the gas-phase dissociative electron attachment e⁻ + CH2FCF3 → CF3CH2 + F⁻, parent molecule: 1,1,1,2-tetrafluoroethane by CCSD(T)//ωB97X-D3(BJ) (remark: not checked against measurements) => thermochemical reaction threshold ΔE(0 K) 1.34 eV
amorphous Si3N4 with 4.3 NH2 and 4.3 NH per nm², reaction NH2* + phenol → OPh* + NH3, 1.16 nm² cell by r²SCAN+rVV10 (remark: this method missed its lab check on barriers; its edge-sharing tetrahedra may be unusually reactive; one patch of a glass that a learned potential made; the slab has a lower form) => activation barrier relative to the adsorbed state 1.25 eV, apparent barrier (transition state vs. separated reactants) 0.14 eV
underdense amorphous InGaZnO4 of density 5.24 g/cm³, Zn atom (bonded to 4 O; 2.19 Å from the defect) at an O vacancy holding two H (charge +2; as one H on metal and a hydroxyl; the missing O was bonded to 2 In and 2 Zn; nearest metals In at 2.0 Å, In at 2.2 Å, Zn at 2.2 Å, Zn at 2.3 Å and Ga at 3.4 Å) by r2SCAN meta-GGA (remark: such values missed their lab check; a learned potential made the glass) => nuclear quadrupole coupling constant C_Q of ⁶⁷Zn 35.2 MHz, electric field gradient asymmetry parameter 0.65
diamond cubic Si (Fd-3m), Se on Si's site next to interstitial N, charge +1, atom: Si with 3 Si at 2.34 to 2.37 Å and 1 Se at 2.45 Å, 2.4 Å from the defect by PBEsol ΔSCF on r²SCAN geometries (remark: such values missed their lab check; one k-point can split like atoms by about 0.3 eV; the frozen core may make Si's shifts 10 to 20% too large) => Si 2p binding energy shift with respect to the pristine bulk 0.96 eV
Mo(110) (clean surface), reaction MoCl5 → MoCl4* + Cl* at a full inhibitor layer of butanal (bound by butanal → C4H7O* + ½ H2; 5.9 per nm²), 1.54 nm² supercell by optB88-vdW//r²SCAN+rVV10 (remark: not checked against measurements; other bonds change too; the inhibitors move aside, over an unknown barrier) => reaction energy from the separated reactants to the adsorbed products -1.32 eV
an O vacancy near the interface of amorphous Al2O3 on amorphous SiO2, 0.1 Å into the amorphous SiO2 from interface 2, at a site bonded to 1 Al + 1 Si by r2SCAN meta-GGA (remark: one site in one model; a metastable level in HSE06; a nearby site is lower; a lower state of another sort isn't counted; includes a wider rearrangement of the stack; not converged with the cell's size; the same calculation in HSE06 missed its lab check) => thermodynamic transition level ε(+2/+1) relative to the valence band maximum of amorphous Al2O3 1.15 eV
polar orthorhombic ZrO2 whose cation sites are 6.25% Al and 3.12% Ge, with 1.56% of the O sites vacant to compensate, zero stress, single Zr29Al2GeO63 SQS, single domain, axis 1 ∥ long axis, axis 3 ∥ P (fluorite reference) by DFT-LDA (remark: not checked against measurements; the polar phase is strongly distorted) => piezoelectric tensor component e33 -1.65 C/m2, piezoelectric tensor component e31 -0.76 C/m2, piezoelectric tensor component e32 -2.05 C/m2, piezoelectric tensor component e15 -0.17 C/m2, piezoelectric tensor component e24 1.12 C/m2
unsupported 8-cation-layer (001) slab cleaved from ferroelectric o-Hf0.5Zr0.5O2 (Pca21), polar axis: c, cation order: alternating Hf/Zr planes, H2O uptake per face: 2 per 26 Å² cell, face labels: by as-cut polarization by r²SCAN+rVV10 (remark: not checked against measurements; the film left that phase as it relaxed, and what it became depends on the search) => cation layer 7 effective coordination number (layers numbered from the +P face) 6.7, cation layer 8 effective coordination number (layers numbered from the +P face) 6.7
MoAs2 (C2/m), relaxed using the r2SCAN functional, b the shortest axis and a the longest by LAK + Boltzmann transport with a constant mean free path (remark: not checked against measurements) => transverse ordinary magnetoresistance Δρ/ρ_0 (three-axis mean, B × mean free path = 100 T·nm) 0.88 %, transverse ordinary magnetoresistance Δρ/ρ_0 (three-axis mean, B × mean free path = 1000 T·nm) 37 %, ordinary (orbital) longitudinal magnetoresistance averaged over three axes at a field–mean-free-path product of 100 T nm 0.47 %, ordinary (orbital) longitudinal magnetoresistance averaged over three axes at a field–mean-free-path product of 1000 T nm 16 %
B/P co-doped amorphous silica (3 B and 2 P per 14 Si, Si28B6P4O75 supercell), reaction B-O + HF → B-F + H-O of one molecule with one B-O bond, one site chosen for a low-lying TS, bond length 1.37 Å, attacked B neighbors: 3 O, leaving O neighbors: 1 B + 1 Si, B–O–Si angle: 127° by r²SCAN+rVV10 (remark: this method missed its lab check on reaction energies; the glass is a bond-switching model) => ΔE_rxn (vs. free molecule + empty glass, negative = favourable) -0.61 eV
gaseous BaCl2, name: barium dichloride by ωB97M-V//ωB97X-D3(BJ) => Ba 6s contribution to the orbital occupied by the extra electron at the optimized anion geometry 67 %, proportion of the additional electron's orbital in the relaxed negative ion not described by the free atoms' occupied shells 30 %, r_rms of the extra electron's orbital in the relaxed anion 3.3 Å
O on N's site in a stack of monoclinic HfO2(010) between TiN(001) electrodes with 7.5 more O per nm², topmost electrode plane facing the oxide at interface 1, 5 Ti ligands, N_s = 9.4×10¹³ cm⁻² by r2SCAN meta-GGA (remark: one site in one model) => shortest interatomic distance from the O atom to a bonded neighbor, Ti 2.01 Å, q_B(O), the net Bader charge -1.31 e
free pair of neutral potassium atoms, energy: CM frame, scattering: classical, potential: repulsive part, state: lowest found by scalar-relativistic PBE0 (remark: not checked against measurements) => transport cross-section σ_tr at E = 100 eV 3.83 Å², transport cross-section σ_tr at E = 300 eV 2.08 Å², transport cross-section σ_tr at E = 1000 eV 0.938 Å², transport cross-section σ_tr at E = 3000 eV 0.406 Å²
gas-phase reaction TiBr4 + H2O → TiBr3(OH) + HBr by ωB97M-V//PBE0-D3(BJ) (remark: not checked against measurements; the barrier from the reactants' complex may be much higher) => one-step barrier height in enthalpy at 298 K with respect to the free reactants 43.3 kJ mol⁻¹, activation Gibbs energy ΔG‡ at 298 K and 1 bar for a single step, with separated reactants as the zero of energy 80 kJ mol⁻¹, activation Gibbs energy ΔG‡ at 500 K and 1 bar for a single step, with separated reactants as the zero of energy 107 kJ mol⁻¹, activation Gibbs energy ΔG‡ at 700 K and 1 bar for a single step, with separated reactants as the zero of energy 133 kJ mol⁻¹
fluorinated bixbyite Y2O3(111) surface (3.1 bridging F/nm²), surface Y atom (bonded to 4 O and 2 F; 1.0 Å below the surface's top heavy atom; one of 3 alike) by HSE06 ΔSCF on r²SCAN+rVV10 geometries (remark: its lab check passed, but had no case like this; its calibration, in a metal, may not carry over; less sure for a transition metal in a compound) => Y 3d5/2 binding energy (referenced to the vacuum level, calibrated to one measured line) 161.81 eV
ZnO, H-vacancy pair (H_i–v_Zn), charge -1, Cs symmetry, local vibrational mode: the 4th highest of 5 found about its light atoms, mostly of atoms other than the defect's H, in a phonon gap by r2SCAN meta-GGA (remark: its lab check passed, but had no case like this; further local modes may be missing) => mode frequency (harmonic) 364 cm^-1, harmonic frequency with the defect's H replaced by D 357 cm^-1, harmonic frequency ω with an O atom 0.98 Å away from the defect's H labeled as ¹⁸O instead of ¹⁶O 351 cm^-1
a regular As-As bond near the interface of Al2O3 on As-terminated In0.5Ga0.5As(001), 1.2 Å into the In0.5Ga0.5As from interface 1, the upper As-terminated (001) face of In0.5Ga0.5As against Al2O3, at a site bonded to 1 As + 1 Ga + 1 In, Fermi level at the VBM of In0.5Ga0.5As by HSE06 hybrid DFT (remark: one site in one model; not checked against measurements) => energy to form charge state +2 from the neutral as-built site 0.37 eV, energy to form charge state +1 from the neutral as-built site 0.18 eV, energy to form charge state 0 from the neutral as-built site 0.00 eV
splitting of SiF3–CH3 (a cluster mimicking low-k organosilica) at the Si–C bond by OH⁻ under aqueous conditions, extra explicit waters: 3, etchant: 1 M, mechanism: associative by PBE0-D3(BJ)/SMD//B3LYP-D4 (remark: this method missed its lab check; the change with temperature is unreliable) => log10 of the pseudo-first-order Eyring rate constant per bond in s⁻¹ at 80 °C and 1 mol/L etchant -7.3
bare Pt(111), reaction Mo(PhEt)2 → Mo(PhEt)* + PhEt* (Mo(PhEt)2 = bis(ethylbenzene)molybdenum), 1.07 nm² cell by rev-vdW-DF2//r²SCAN+rVV10 (remark: not checked against measurements; a structure isn't fully relaxed; its electronic state is in doubt) => reaction energy from the separated reactants to the adsorbed products -3.28 eV
an O vacancy in amorphous In-Ga-Zn oxide (In:Ga:Zn = 5:1:3) by DD-PBE0 (remark: a learned potential made the glass; not checked against measurements; in r2SCAN it would probably ionise first at most sites; a larger cell would probably lower r2SCAN's barrier at most sites) => σ(E_m,min) over sites, single vacancy hop, q = 0 0.60 eV
the reaction AlH2(N(CH3)3)* → AlH2* + N(CH3)3* on Ru(0001) by harmonic transition-state theory on RPBE//rev-vdW-DF2 => base-10 logarithm of the forward reaction rate constant in s⁻¹ at 200 °C 1.2, base-10 logarithm of the forward reaction rate constant in s⁻¹ at 300 °C 3.4, base-10 logarithm of the forward reaction rate constant in s⁻¹ at 400 °C 5.0, log10 of the backward rate constant in site⁻¹ s⁻¹ at 300 °C and unit coverages 11.4
Lu6Ni2Sn (Immm), r2SCAN-optimized geometry with lattice parameters a < b < c by r²SCAN+SOC => ρ₀λ product along a (constant mean free path approximation) 41.6 ×10⁻¹⁶ Ω m², ρ₀λ product along b (constant mean free path approximation) 50.6 ×10⁻¹⁶ Ω m², ρλ along the c axis at constant λ 49.1 ×10⁻¹⁶ Ω m², resistivity times electron mean free path (same λ for all states, from the directional mean of the conductivity) 46.8 ×10⁻¹⁶ Ω m²
non-crystalline In–Ga–Zn oxide with [In]:[Ga]:[Zn] = 1:3:2, Zn atom (bonded to 4 O and 1 H; to 4 O without the defect; 2.05 Å from the defect) at interstitial H (charge -1; as H on metal; nearest metals Ga at 1.6 Å, Zn at 2.0 Å, Ga at 2.6 Å, Ga at 2.9 Å and Ga at 3.0 Å) by LAK on r²SCAN geometries (remark: such values missed their lab check; a learned potential made the glass; usually not the lowest form at this charge) => nuclear quadrupole coupling constant C_Q of ⁶⁷Zn 24.6 MHz
CH3C(CH2)CH3 adsorbed on W(110) by optB88-vdW//rev-vdW-DF2 (remark: the same calculation in rev-vdW-DF2 missed its lab check on binding energies) => Gibbs adsorption energy within the harmonic approximation at 200 °C and 10 Pa -0.31 eV, Gibbs adsorption energy within the harmonic approximation at 300 °C and 10 Pa -0.03 eV, Gibbs adsorption energy within the harmonic approximation at 400 °C and 10 Pa 0.24 eV